First-principles data

SevenNet-0+D3(BJ) (machine-learned potential) gives Al2GaPAs2 [Cm, monoclinic] ((001) in-plane biaxial strain of -0.75%) a volume per atom of 21.7 A^3/atom.
DFT (PBE) predicts that WC-type NbN [P-6m2] has a stiffness matrix element C33 of 762.2 GPa and a stiffness matrix element C44 of 213.9 GPa.
Stillinger-Weber (force field) gives wurtzite cadmium(II) selenide [P6_3mc, hexagonal] (+1.5% strain applied along the [11-20] axis) an E_strained − E_unstrained of 1.548 meV/atom and an applied uniaxial stress (σ > 0 for tension) of 1.190 GPa.
DFT (PBE) gives ordered In0.5Al0.5P0.5Sb0.375As0.125 [R3m, rhombohedral] ((0001) in-plane biaxial strain of +0.5%) an a-axis length of 8.579 Å, a cell length c of 20.74 Å, a ρ of 4.263 g cm⁻³, an average nearest-neighbor distance of 2.496 Å, a minimum first-shell distance around Sb of 2.645 Å and a distance from Sb to its farthest first-shell neighbor of 2.828 Å.
SCAN gives GeAl2 [P-3m1, trigonal] (remark: doubtful) an average band velocity magnitude at EF of 14.26 10⁵ m/s.
r2SCAN+D3(BJ)-ATM+SOC gives AuCuTe2 [R-3m, rhombohedral] a density of electronic states g(E) within roughly 0.2 eV on either side of the Fermi level of 0.465 states/eV per atom and an average band velocity magnitude at EF of 8.364 10⁵ m/s.
PET-OMAD-S (machine-learned potential) gives Ga2BSbAs2 [P3m1, trigonal] a heat of formation of -0.05 eV/atom.
DFT (PBEsol) gives CeLi8O6 [R-3, rhombohedral] a theoretical minimum direct band gap of 2.582 eV.
PET-OMAD-S (machine-learned potential) gives 4H-carborundum a total-energy difference E − E_R3m of 1.06 meV/atom.
DFT (PBEsol) predicts that TaNb5N6 [P-6m2] has a heat of formation of -1.38 eV/atom.
RPBE gives Al3AsSb2 [I-4m2, tetragonal] an effective mass of electrons of 0.17 mₑ.
r2SCAN meta-GGA predicts that HfSe2 [P21/c] (-2% biaxial strain in the (100) plane) has a lowest zone-centre optic mode frequency (negative when imaginary) of 55.82 cm^-1.
PET-MAD-S 1.6 (machine-learned potential) predicts that Cu5Mo [P6_322, hexagonal] (remark: without LO-TO splitting) has a top zone-centre optical mode of 242 cm^-1.
MACE-MPA-0 (machine-learned potential) gives ordered Hf0.5Zr0.5GeSi [C2, monoclinic] a heat of formation of -0.48 eV/atom.
DFT (PBEsol) gives ordered Ga1.5Al0.5NP [Cmm2, orthorhombic] ((001) in-plane biaxial strain of +2.4%) a lowest zone-centre optic mode frequency (negative when imaginary) of 120.4 cm^-1.
DFT (PBEsol) gives ordered PbZr0.5Ti0.5O3 [I4/m, tetragonal] a heat of formation of -2.45 eV/atom.
DFT (PBEsol) gives scandium orthoaluminate [R3m, rhombohedral] (-2% strain applied along the [11-20] axis) a theoretical minimum direct band gap of 4.337 eV.
DFT (PBEsol) gives MnHgSSe [Cm, monoclinic] ((001) in-plane biaxial strain of +3%) an a-axis length of 7.200 Å, a cell parameter along the b axis of 4.254 Å, a cell length c of 6.560 Å, a ρ of 6.059 g cm⁻³, an average nearest-neighbor distance of 2.442 Å and a minimum first-shell distance around Mn of 2.348 Å.
r2SCAN meta-GGA gives RuVLi3O5 [P-1, triclinic] a maximum local spin moment of 1.640 μB.
DFT (PBE) gives ordered AlAs0.5Sb0.5 [P-4m2, tetragonal] a stiffness matrix element C13 of 41.36 GPa, a stiffness matrix element C33 of 88.04 GPa and a stiffness matrix element C44 of 42.08 GPa.
PET-MAD-S 1.6 (machine-learned potential) predicts that Mo2Zr2C3Si [P6_3mc, hexagonal] (-3% strain applied along the [0001] axis) has a volume per atom of 12.8 A^3/atom.
MACE-MPA-0 (machine-learned potential) predicts that AgLiO [P4/mmm, tetragonal] has a compression modulus of 78 GPa.
DFT (PBE) gives a sheet of PtTe2 (+0.75% uniaxial strain along a shortest lattice vector) an IP of 4.79 eV.
DFT (PBEsol) predicts that CoLiCs2F6 [R-3m, rhombohedral] ((0001) in-plane biaxial strain of +2%) has an a-axis length of 6.219 Å, a cell length c of 28.66 Å, a ρ of 4.626 g cm⁻³, an average nearest-neighbor distance of 2.179 Å, a minimum first-shell distance around Cs of 3.040 Å and a distance from Cs to its farthest first-shell neighbor of 3.130 Å.